Simulation summary

Within RPBE, a 2D sheet of Zr2SSe3 is found to have an electron affinity χ of 4.99 eV. A sheet of Mo2S3Se was studied in DFT (PBE) (remark: doubtful), where its electron affinity χ equals 3.97 eV. Within DFT (PBE), a 2D sheet of Hf2TiSnS8 (in-plane uniaxial ε = +1.5%, ⊥ shortest lattice translation, other dimensions kept constant) is found to have an electron affinity χ of 5.68 eV. A 2D sheet of MoTe2 (uniaxial ΔL/L_0 = +1.5% along the in-plane direction orthogonal to a shortest lattice vector) was studied in PW91, where its electron affinity χ equals 3.74 eV.